Sr2Co3 in P-3m1 was studied in r²SCAN+rVV10, where its d ln M/d ln V equals 0.44 and its bulk modulus (K) equals 37.1 GPa.

Within DFT-r2SCAN, Fe6CoPt in P4/mmm is found to have a d ln M/d ln V of 0.41 and a bulk modulus (K) of 199 GPa.

Zr3Fe3CuGe2 in P-62m was studied in DFT-r2SCAN, where its d ln M/d ln V equals 0.76 and its bulk modulus (K) equals 137 GPa.

Ti4Ni3Ir in R-3m was studied in DFT-r2SCAN, where its d ln M/d ln V equals 5.83 and its bulk modulus (K) equals 182 GPa.